Calculations on orthorhombic Mn3B4 (manganese boride) [#71] (transition: Curie) with r²SCAN linear response, Monte Carlo yield a Curie temperature from linear-response exchange parameters of 852 K.
With r²SCAN+DMFT at 600 K, paramagnetic, we obtain for rock-salt NiO (double counting: following, bands: r2scan, kelvin: 600) a largest long-lived local moment along one axis in paramagnetic DMFT of 1.88 μ_B.
Calculations on TaCo3 [P63/mmc] (double counting: fixed, bands: r2scan, kelvin: 600) with r²SCAN+DMFT at 600 K with a fixed double counting, paramagnetic yield an energy gap from paramagnetic DMFT of 0.0 eV, a ratio of the DMFT effective mass to the band mass of 1.40, a DMFT electronic specific heat coefficient per formula unit of 8.7 mJ/(mol K²), a DMFT local moment m_loc on long timescales of 0.20 μ_B and a largest instantaneous local magnetic moment along one axis from DMFT of 1.41 μ_B.
Calculations on orthorhombic CoFO2Sr [#62] with r²SCAN+U yield an average volume per atom of 12.7 Å^3/atom.
With r2SCAN, we obtain for monoclinic N6NbSi2Ta [#8] a magnetic moment per atom of 0.00 μB per atom.
With PBEsol+DMFT at 600 K with a fixed double counting, we obtain for monoclinic Li6Nb4Mn5H30 (lithium niobium manganese hydride) [#12] a share of the density of states projected onto magnetic ions at the poorer gap edge in dynamical mean-field theory (0 if there is no gap or a wide band sets it) of 0.00 %.
With r2SCAN, we obtain for the (111) surface plane of β-W-type InNb3 a work function of 3.91 eV.
Calculations on trigonal intermetallic Hf5Au6In7 [#156] with r2SCAN yield a ρ of 11.87 g/cm³, an energy above the convex hull of competing phases of 32 meV/atom, a cohesive energy Ec of 4.30 eV/atom and a DOS(EF) of 0.16 per eV per atom.
Calculations on KAlSiAs2 [P63mc] with r²SCAN+rVV10 yield a ρ of 3.32 g/cm³, an energy above the convex hull of competing phases of 77 meV/atom and a cohesive energy Ec of 3.58 eV/atom.
Calculations on monoclinic Co3O14P4Sr [#14] with r²SCAN+U yield a compression modulus of 98 GPa.
With r2SCAN, we obtain for ReFe [P4/nmm] a shear modulus G of 114 GPa and a modulus of elasticity of 298 GPa.
With r2SCAN, we obtain for Ag2ZnRuO4 [P21/m] a heat of formation of -0.89 eV/atom.
With r2SCAN, we obtain for orthorhombic Mg2MnRuN4 (magnesium manganese ruthenium nitride) [#74] a heat of formation of -0.55 eV/atom.
With r²SCAN+DMFT at 600 K with a fixed double counting, paramagnetic, we obtain for cubic Co7Ge2 (cobalt germanide) [#229] (double counting: fixed, bands: r2scan, kelvin: 600) an energy gap from paramagnetic DMFT of 0.0 eV, a largest long-lived local moment along one axis in paramagnetic DMFT of 0.97 μ_B and a largest instantaneous local magnetic moment along one axis from DMFT of 1.61 μ_B.
Calculations on the (10-10) surface plane of trigonal Ag6KNbNdO12Sc3 [#149] with r2SCAN (remark: may be polar) yield a γ_surf of 0.89 J m⁻².
Calculations on tetragonal intermetallic MgFeGa [#129] with r2SCAN yield a heat of formation of -0.06 eV/atom.